Task: estimate the r2SCAN result for a Zn atom (bonded to 4 O; 3.82 Å from the defect) at an O vacancy (charge +2; the missing O was bonded to 4 Zn; nearest metals Zn at 2.3 Å, Zn at 2.7 Å, Zn at 2.8 Å, Zn at 3.4 Å and Zn at 3.7 Å) in amorphous ternary oxide containing gallium and zinc in a mole ratio of 1 to 5 (remark: such values missed their lab check; a learned potential made the glass).
Answer: ⁶⁷Zn NMR quadrupolar coupling parameter C_Q -26.1 MHz and EFG asymmetry parameter η 0.75

Q: What does scalar-relativistic Hartree-Fock give for an isolated pair of neutral Kr and Sb atoms (lowest electronic state found, relative to the separate atoms) (remark: not checked against measurements)?
A: The energy relative to the separated atoms at R = 1.3 Å is 75.79 eV, the energy relative to the separated atoms at R = 1.4 Å is 53.54 eV, the energy relative to the separated atoms at R = 1.5 Å is 37.95 eV, the energy relative to the separated atoms at R = 1.6 Å is 27.03 eV, the energy relative to the separated atoms at R = 1.8 Å is 14.08 eV and the energy relative to the separated atoms at R = 2 Å is 7.809 eV.